Computed values

When a freestanding (110) thin film (t = 0.68 nm) of Ir in Fm3̄m (5 atomic layers, with 9.5 F atoms/nm² adsorbed in an ordered layer on the top face) is calculated with PBEsol on rescaled r²SCAN geometries (remark: functionals differ widely on its moments), the Fermi-level DOS normalized per conductor atom is 1.53 states/(eV atom).
We ran RPBE on rescaled r²SCAN geometries on a freestanding (110) thin film (t = 0.44 nm) of Ag in Fm3̄m (3 atomic layers) and found that its g(E_F), electronic density of states per atom at the Fermi level is 0.322 states/(eV atom).